## C6H4O2N2 in P-1
r2SCAN+rVV10 results
24 component of the elastic stiffness tensor in Voigt notation: -1.8 GPa
25 component of the elastic stiffness tensor in Voigt notation: -0.1 GPa
26 component of the elastic stiffness tensor in Voigt notation: -0.6 GPa
34 component of the elastic stiffness tensor in Voigt notation: 12.2 GPa
35 component of the elastic stiffness tensor in Voigt notation: -0.4 GPa
36 component of the elastic stiffness tensor in Voigt notation: 0.4 GPa

## Cs2LiMo3F12 in R-3m
r2SCAN+U results
mean atomic volume: 17.1 Å³/atom

## Ir2Ti4Zn3 in C2/m
DFT-r2SCAN results
calculated E_g: 0.00 eV

## NiTi2 in Fd-3m
DFT-r2SCAN results
modulus of elasticity in shear: 50.5 GPa
E-modulus: 136 GPa
Poisson ratio: 0.35
crystal density: 5.78 g/cm³
B: 151 GPa
elastic anisotropy (universal index): 0.05

## CaF6NiSr in P-31c
r2SCAN+U results
electric field gradient V_zz at F: 5.41 ×10²¹ V/m²
η of the EFG at F: 0.43

## Ba3Bi2CdO9 in P-3m1
DFT-r2SCAN results
average QTAIM charge of Ba: 1.61 e
average QTAIM charge of Bi: 2.56 e
average QTAIM charge of Cd: 1.40 e
average QTAIM charge of O: -1.26 e

## tetragonal CrF3K
r2SCAN+U results
m_e*: 3.10 m_e

## La12Cu5Ga in Immm
DFT-r2SCAN results
average Bader volume per La atom: 30.1 Å³
average Bader volume per Cu atom: 25.7 Å³
average Bader volume per Ga atom: 37.9 Å³

## Mg2O7SrTi2 in Imm2
DFT-r2SCAN results
splitting of the top two valence bands: 0.02 eV

## C11H13ON4Cl in P1
r2SCAN+rVV10 results
first-neighbor distance r(C–Cl): 1.74 Å

## CaCu4Ge2Sr in P-6m2
DFT-r2SCAN results
electric field gradient V_zz at Sr: -5.08 ×10²¹ V/m²
η of the EFG at Sr: 0.00
Sr quadrupolar coupling constant C_Q (absolute value): 37.5 MHz
highest nuclear quadrupole resonance frequency of strontium: 6.25 MHz
electric field gradient V_zz at Ca: -1.90 ×10²¹ V/m²
η of the EFG at Ca: 0.00

## GdPtSn in P-62m
DFT-r2SCAN results
remark: metallic, and in good metals electrons carry most of the heat
Pugh's ratio B/G: 2.05
longitudinal speed of sound: 4.02 km/s
transverse speed of sound: 2.18 km/s
mean sound velocity v_m: 2.44 km/s
Debye temperature (Θ_D): 259 K
minimum lattice thermal conductivity κ_min: 0.59 W m-1 K-1

## AgI3O8 in I-4
DFT-r2SCAN results
calculated lowest direct bandgap including spin-orbit interaction: 2.47 eV

## Br6IrMn in P-31m
r2SCAN+U+rVV10 results
plasma energy ħω_p: 1.37 eV
v_F,rms: 1.94 ×10⁵ m/s
resistivity–mean free path product (ρλ): 56.0 ×10⁻¹⁶ Ω m²
lowest plasma frequency ω_p: 1.01 eV
largest intraband plasma frequency: 1.90 eV
resistivity × MFP along the best axis: 31.7 ×10⁻¹⁶ Ω m²

## La5N4O in Immm
DFT-r2SCAN results
B_0: 131 GPa

## CuPt4Sn3Sr2 in P-4m2
DFT-r2SCAN results
ΔH_f: -0.74 eV per atom